formula; space group; theory; calculated band gap [eV]
ScTlTe3; Cmc21; DFT (LDA); 0.00